DFT results

Calculations on Rh3PtAl4 in Pmmm with DFT (r2SCAN) yield a longest Al–neighbour distance in the first coordination sphere of 3.194 Å. Calculations on AlCr2Fe in Pmmm, #47 ((001) plane strained biaxially by +2.4%) with DFT-PBEsol (remark: doubtful) yield a longest Al–neighbour distance in the first coordination sphere of 2.964 Å and an out-of-plane strain ε⊥ for the (001) orientation of -1.644 %. With DFT (r2SCAN), we obtain for Al3Ga2O8 in C2/m, #12 ((010) plane strained biaxially by +1%) a longest Al–neighbour distance in the first coordination sphere of 1.957 Å and an out-of-plane strain ε⊥ for the (010) orientation of -0.605 %. With DFT (r2SCAN), we obtain for θ-Al2O3 in C2/m (-1% biaxial strain in the (001) plane) a longest Al–neighbour distance in the first coordination sphere of 1.984 Å and an out-of-plane strain ε⊥ for the (001) orientation of 0.528 %. With hybrid DFT (HSE06), we obtain for Al2Ru in Fddd, #70 (uniaxially strained by +1.5% along [010]) a longest Al–neighbour distance in the first coordination sphere of 2.771 Å and a mean ε_trans of -0.244 %. With DFT (r2SCAN), we obtain for AlO4W in Cmmm, #65 ((001) plane strained biaxially by -2%) a longest Al–neighbour distance in the first coordination sphere of 1.886 Å and an out-of-plane strain ε⊥ for the (001) orientation of 1.482 %. With DFT (r2SCAN), we obtain for Al2Ir3Mn3Ta3Tl in Imm2, #44 ((001) plane strained biaxially by -2.25%) a longest Al–neighbour distance in the first coordination sphere of 2.626 Å and an out-of-plane strain ε⊥ for the (001) orientation of 2.263 %.